Calculated properties

transition-state theory on r²SCAN+rVV10 run on non-crystalline Si₃N₄ with 4.3 surface NH₂ and 4.3 surface NH per square nanometer, reaction [C4H7O2]* + HfCl4 → Cl* + [C4H7O2]HfCl3 at a full inhibitor layer of butanoic acid (bound by nPrCOOH + NH2* → C4H7O2* + NH3; 4.3 per nm²), less one molecule per cell,, surface cell area 1.16 nm², p = 10 Pa (remark: not checked against measurements; an unconfirmed saddle; its edge-sharing tetrahedra may be unusually reactive; one patch of a glass that a learned potential made; the slab has a lower form; with estimated vibrations) finished: log10 A (s⁻¹), reaction from the adsorbed state, 250 °C = 13.1, log10(k/s⁻¹) from the adsorbed state at 250 °C = -6.5
scalar-relativistic PBE0 run on two-atom system of uncharged Si and Co in free space, lowest-energy state found, with respect to the isolated atoms (remark: not checked against measurements) finished: interatomic potential at 0.5 Å = 749.8 eV, interatomic potential at 0.6 Å = 432.6 eV, interatomic potential at 0.7 Å = 258.6 eV, interatomic potential at 0.8 Å = 151.1 eV, interatomic potential at 0.9 Å = 88.48 eV, interatomic potential at 1 Å = 52.55 eV
DD-r²SCAN run on InGaZnO₄ in P2/m, S_O, ordered-cation cell, O site, neighbours 2 Ga + 2 Zn, d_avg = 2.03 Å, M = 0 μB (q = +2), M = 1 μB (q = +1), metastable at q = +2 (remark: one charge is never the lowest (negative U)) finished: charge-state transition level (2+/+) referenced to the VBM = 1.43 eV, charge-state transition level (2+/+) under the CBM = 2.65 eV
scalar-relativistic MP2 run on two-atom system of uncharged Be and Te in free space, lowest electronic state found, head-on collision, vs. center-of-mass energy (remark: not checked against measurements) finished: r_min(E = 1000 eV) = 0.3746 angstrom, r_min(E = 3000 eV) = 0.2334 angstrom
HISS run on N_O near the a-SiO₂/a-InGaZnO₄ interface (model 2), depth in a-InGaZnO₄ = 1.5 Å, relative to interface 1 (remark: one site in one model; shallow levels aren't counted) finished: lowest-formation-energy charge state with the Fermi level at the valence band edge of amorphous InGaZnO₄ = 3 e, thermodynamically stable charge state for E_F at the a-InGaZnO₄ CBM = 0.00 e
r2SCAN meta-GGA run on amorphous Ga-Zn oxide (Ga:Zn = 1:5), O atom (bonded to 1 Ga and 3 Zn; 3.87 Å from the defect) at interstitial H (charge -1; as a hydroxyl; nearest metals Zn at 2.4 Å, Zn at 2.4 Å, Zn at 2.4 Å, Ga at 2.9 Å and Zn at 2.9 Å) (remark: not checked against measurements; a learned potential made the glass; metals trap two of the electrons, and in HSE06 such forms are almost never as stable as charge +1; without the cell's charged background, about 0.2 eV higher per unit of positive charge; with the core hole its sign may differ) finished: initial-state O 1s core-level binding energy shift relative to the O average in the defect-free film = 0.53 eV, initial-state contribution to the O 1s binding energy shift, referenced to the same atom with no defect present = 0.05 eV
PBE0-D3(BJ) run on gas-phase reaction HfCl(NH2)3 → HfCl(NH2)2 + NH2 finished: Hf-N bond length to the leaving ligand in the reactant = 2.012 angstrom, total Mayer-Wiberg bond order to the leaving ligand = 1.08, relaxed force constant of the dissociating bond = 335 N/m, Bader charge of the leaving ligand in the reactant = -0.60 e, bond snapping energy (electronic, unrelaxed fragments) = 469 kJ mol⁻¹
PBEsol with spin-orbit coupling run on monolayer Ga₂S₃ in the α-In₂Se₃ structure, with -2% biaxial strain applied, after relaxing an initially polar structure, 4-fold metal sites below 6-fold metal sites (remark: not checked against measurements) finished: valence-band maximum (VBM) aligned to the vacuum above the slab (at a fraction 0.27 of the Γ→M line) = -6.628 eV, CBM at M vs. vacuum (top surface) = -4.961 eV
TASK on r²SCAN geometries run on GaN (P63mc) with Zn on 2.08% of the Ga sites (9.2×10²⁰ cm⁻³), periodic array of neutral dopants, at the undoped r2SCAN lattice, no spin-orbit coupling (remark: the same calculation in HSE06 missed its lab check) finished: calculated Δ(E_C − E_V) on doping for the host-like band edges = -0.061 eV
transition-state theory on rev-vdW-DF2//r²SCAN+rVV10 run on amorphous SiO2 with 4.1 OH per nm², reaction O-H* + MoCl5 → O-MoCl4* + HCl at a full inhibitor layer of methanesulfonic acid (bound by MeSO3H + OH* → CH3SO3* + H2O; 3.4 per nm²), 1.45 nm² cell, gas at 10 Pa (remark: not checked against measurements; a higher saddle may lie on the way; one patch of a glass that a learned potential made; the slab has a lower form; with estimated vibrations) finished: log10(k/s⁻¹) from the adsorbed state at 400 °C = -6.9
DFT (PBEsol) run on a 4-atom Pd cluster on bare monoclinic HfO2(-111), unreacted with the surface (remark: the same calculation in r2SCAN+rVV10 missed its lab check) finished: energy of the heaped or upright form less the flat-lying form = -0.44 eV
HSE06 ΔSCF on r²SCAN+rVV10 geometries run on clean (101̄0)-oriented AlN surface, surface Al atom (bonded to 3 N, and to F of the adsorbate; 0.1 Å above the adsorbate-free surface's top heavy atom) beside reacted HF (split into F (on Al) and H (on N)), adsorbate coverage of 1.08 per nm² (remark: its lab check passed, but had no case like this; its calibration, in a metal, may not carry over; other products may be lower) finished: aluminum 2p3/2 ionisation energy referred to the adsorbate-free surface's vacuum level after calibration against a single measured line = 78.09 eV
ωB97M-V/C-PCM//B3LYP-D4 run on the aqueous cleavage of the Ge-O bond of Ge(OH)3-OGeH3 (a cluster model of GeO2) by H3PO4, 3 further explicit waters, etchant at 1 mol/L, associative path (remark: this method missed its lab check) finished: Gibbs free energy barrier at 25 °C (largest rise from the reactants or any preceding minimum) = 29.5 kJ mol⁻¹, log10 of the Eyring rate constant per bond (s⁻¹) at 25 °C and 1 M etchant = 7.6
ωB97M-V//ωB97X-D3(BJ) run on gas-phase ion-pair formation e⁻ + FeCp(OH) → Fe(OH)⁺ + Cp⁻ + e⁻ (remark: not checked against measurements) finished: reaction threshold energy from thermochemistry at 0 K = 9.39 eV
RPBE//rev-vdW-DF2 run on reaction MoCp(CO)2(NO)(g) + 1/4 CH3CH(CH3)OH(g) → Mo(s) + 1/4 CH3C(CH3)O(g) + 11/8 CH2CHCCH(g) + 3/2 CO2(g) + 1/2 N2(g) (remark: this method missed its lab check, putting depositions too far uphill) finished: electronic energy change of the reaction, ΔE = 1.28 eV, Gibbs reaction energy at 200 °C, all gases at 1 bar each = -0.69 eV, Gibbs reaction energy at 300 °C, all gases at 1 bar each = -1.06 eV, Gibbs reaction energy at 400 °C, all gases at 1 bar each = -1.44 eV
r²SCAN ΔSCF on HSE06 geometries run on ZrO₂/SiO₂ on a (001)-oriented silicon substrate, Si atom (bonded to 4 O at 1.61 to 1.64 Å; 1.8 Å into the amorphous SiO2 from the Si/SiO2 interface at the channel's upper face) in a stack (remark: atoms' shifts narrowly missed their lab check; one small model of the interface; the frozen core made Si's shifts 12% too large in test molecules; includes this model's interface dipole) finished: E_B − ⟨E_B⟩ for Si 2p (average taken inside the Si layer) = 3.79 eV